| Compound | System | Theory | Remark | Result |
|---|---|---|---|---|
| gaseous SiCl(OEt) | name: chloro(ethoxo)silicon | G0W0@ωB97X-D3(BJ)//ωB97X-D3(BJ) | not checked against measurements | binding energy of occupied level 9 (counted from the highest, with levels of like energy grouped) 21.3 eV; binding energy of occupied level 10 (counted from the highest, with levels of like energy grouped) 24.7 eV; binding energy of occupied level 11 (counted from the highest, with levels of like energy grouped) 24.8 eV; binding energy of occupied level 12 (counted from the highest, with levels of like energy grouped) 31.6 eV |
| gaseous CHBrI2 | name: bromodiiodomethane | G0W0@ωB97X-D3(BJ)//ωB97X-D3(BJ) | not checked against measurements | binding energy of occupied level 9 (counted from the highest, with levels of like energy grouped) 21.8 eV; binding energy of occupied level 10 (counted from the highest, with levels of like energy grouped) 23.3 eV; binding energy of occupied level 11 (counted from the highest, with levels of like energy grouped) 26.2 eV |